| formula | symmetry | theory | result | experiment |
|---|---|---|---|---|
| Sm2Li2CS2 | R-3m | PBE | D_calc 5.06 g/cm^3; E_compound − E_competing phases -11 meV/atom | - |
| HfCuCsSe3 | Cmcm | r2SCAN | D_calc 6.33 g/cm^3; E_compound − E_competing phases -19 meV/atom; cohesive energy 4.40 eV per atom | - |
| tetragonal AuCsCl3 perovskite | - | r2SCAN+rVV10 | D_calc 4.98 g/cm^3; E_compound − E_competing phases -29 meV/atom; cohesive energy 3.03 eV per atom | - |
| Ta2HfGe | I41/amd | PBE | D_calc 13.67 g/cm^3; E_compound − E_competing phases 28 meV/atom; cohesive energy 6.99 eV per atom; density of states at the Fermi level 0.59 per eV per atom | - |
| InGaI2 | Pmma | rev-vdW-DF2 | D_calc 5.24 g/cm^3; E_compound − E_competing phases 5 meV/atom | - |
| Cs3NaS | Pm-3m | PBE | D_calc 2.32 g/cm^3; cohesive energy 1.82 eV per atom | - |
| NbScRa2O6 | P4mm | r2SCAN | D_calc 7.80 g/cm^3; cohesive energy 6.35 eV per atom | - |
| Mn2Cl5 | C2/m | r2SCAN+rVV10 | D_calc 3.00 g/cm^3; E_compound − E_competing phases 21 meV/atom; cohesive energy 3.43 eV per atom | - |
| Ba2CePtO6 | Fm-3m | PBE | D_calc 7.65 g/cm^3; E_compound − E_competing phases -57 meV/atom; cohesive energy 5.63 eV per atom | - |
| BiAgNa2 | Cmcm | r2SCAN+rVV10 | D_calc 5.62 g/cm^3; cohesive energy 2.33 eV per atom | - |
| w-AlN | - | r2SCAN | D_calc 3.27 g/cm^3; E_compound − E_competing phases -1623 meV/atom; cohesive energy 5.82 eV per atom | density = 3.28 g/cm³ (substrate ceramic), cohesive energy = 5.835 eV per atom (wurtzite) |
| AuLuGe | P63mc | PBE | D_calc 12.05 g/cm^3; E_compound − E_competing phases -45 meV/atom; cohesive energy 4.40 eV per atom; density of states at the Fermi level 0.15 per eV per atom | - |
| PuBa2NaO6 | Fm-3m | r2SCAN | D_calc 6.84 g/cm^3; E_compound − E_competing phases -69 meV/atom; cohesive energy 5.33 eV per atom | - |
| SnScKS4 | P21/m | PBE | D_calc 2.91 g/cm^3; E_compound − E_competing phases -21 meV/atom; cohesive energy 4.12 eV per atom | - |
| TaSiICl7 | P1 | r2SCAN+rVV10 | D_calc 3.51 g/cm^3; cohesive energy 3.78 eV per atom | - |
| FeLi2O2 | R-3m | r2SCAN | D_calc 3.13 g/cm^3; cohesive energy 4.35 eV per atom; density of states at the Fermi level 0.22 per eV per atom | - |
| Au2BaP4 | C222 | r2SCAN | D_calc 6.16 g/cm^3; cohesive energy 3.73 eV per atom | - |
| PbTeO3 | P41 | PBE | D_calc 6.76 g/cm^3; E_compound − E_competing phases 9 meV/atom; cohesive energy 4.04 eV per atom | PbTeO3 (plumbotellurite): density = 7.16 g/cm³ (X-ray) |
| Ti2LaBaO6 | Fm-3m | r2SCAN+U | D_calc 6.20 g/cm^3; density of states at the Fermi level 0.197 per eV per atom | - |
| AgNaK2Te2 | P-4m2 | r2SCAN | D_calc 3.99 g/cm^3; E_compound − E_competing phases 15 meV/atom; cohesive energy 2.68 eV per atom | - |
| InAlO3 | P63/mmc | r2SCAN | D_calc 5.80 g/cm^3; E_compound − E_competing phases 32 meV/atom; cohesive energy 5.45 eV per atom | - |
| Zr3Si7C7N3 | P3m1 | PBE | D_calc 4.38 g/cm^3; cohesive energy 6.62 eV per atom; density of states at the Fermi level 0.17 per eV per atom | - |
| InNaS2 | I-42d | r2SCAN | D_calc 3.16 g/cm^3; cohesive energy 3.41 eV per atom | - |
| AuCs5Se3 | Cccm | r2SCAN+rVV10 | D_calc 4.49 g/cm^3; cohesive energy 2.85 eV per atom | - |